Task: estimate the GGA-PBEsol result for Cd at the Nb position in D022 niobium trialuminide (#139) (6.25% Cd).
Answer: density of states within about 0.4 eV of the Fermi level 0.226 states/eV per atom

Q: What does GGA-PBEsol give for Sc6SiAs2Se3 (C2/m)?
A: The density of states within about 0.4 eV of the Fermi level is 0.332 states/eV per atom.

Task: estimate the r²SCAN result for a neutral Mn vacancy (10-fold site) in LaMn12 (I4/mmm) (26-atom cell) (remark: doubtful).
Answer: density of states within about 0.4 eV of the Fermi level 0.872 states/eV per atom, spin polarisation near the Fermi level -7.97 %, net spin moment of the cell 7.938 μB and largest spin moment on one atom 2.910 μB

Q: What does r²SCAN give for FeCoPt2O6 (#65) (remark: doubtful)?
A: The density of states within about 0.4 eV of the Fermi level is 0.298 states/eV per atom and the energy of mixing from CoPtO3 and FePtO3 in the Cmmm structure is -17.50 meV/atom.

Q: What does GGA-PBEsol give for Hg at the Al position (site 6 of 6) in Ga2Al6N7P (#156) (1 in 18)?
A: The density of states within about 0.4 eV of the Fermi level is 0.025 states/eV per atom.

Task: estimate the GGA-PBEsol result for Ta at the Bi position in La2BiO2 (#139) (1 in 5).
Answer: density of states within about 0.4 eV of the Fermi level 0.371 states/eV per atom

Task: estimate the r2SCAN+D3(BJ)-ATM result for YScAg4 (#65).
Answer: density of states within about 0.4 eV of the Fermi level 0.386 states/eV per atom

Task: estimate the HSE result for Sr2Ag5Ga3 (#115).
Answer: density of states within about 0.4 eV of the Fermi level 0.277 states/eV per atom

Q: What does GGA-PBEsol give for Ca at the Zr position in rock salt zirconium mononitride (1 in 27)?
A: The density of states within about 0.4 eV of the Fermi level is 0.294 states/eV per atom.

Task: estimate the HSE result for Ba2CoNiGa4 (#2).
Answer: density of states within about 0.4 eV of the Fermi level 0.508 states/eV per atom

Task: estimate the r2SCAN+D3(BJ) result for Ti substituting for Hf in HfTe3 (P21/m) (1 in 8).
Answer: density of states within about 0.4 eV of the Fermi level 0.292 states/eV per atom

Q: What does HSE give for a neutral Al antisite on the vanadium site in V2CuAl (#123) (32-atom cell)?
A: The density of states within about 0.4 eV of the Fermi level is 0.535 states/eV per atom.

Task: estimate the r²SCAN result for Ir6SnGe (#121).
Answer: density of states within about 0.4 eV of the Fermi level 0.638 states/eV per atom

Task: estimate the LDA result for MgCu4Bi (F-43m).
Answer: density of states within about 0.4 eV of the Fermi level 0.305 states/eV per atom

Q: What does HSE give for In substituting for Ge in Sr2Cu3Ga4Ge (P-4m2) (1 in 4)?
A: The density of states within about 0.4 eV of the Fermi level is 0.332 states/eV per atom.

Q: What does GGA-PBEsol give for Mn substituting for Co (next to 9 Co and 3 Cu) in Co3Ni2Cu3 (R3m) (16.7% Mn)?
A: The density of states within about 0.4 eV of the Fermi level is 1.076 states/eV per atom, the spin polarisation near the Fermi level is -29.96 %, the net spin moment of the cell is 7.503 μB and the largest spin moment on one atom is 1.639 μB.